Computed values

Crystal & Symmetry & Functional & Shear modulus μ [GPa] & Young modulus [GPa] \\
\hline
Rb$_{3}$S$_{2}$F & R$\bar{3}$c & r²SCAN+rVV10 & 9 & 24 \\
ScMo3O6 & Ia-3 & r²SCAN+U & 67 & 179 \\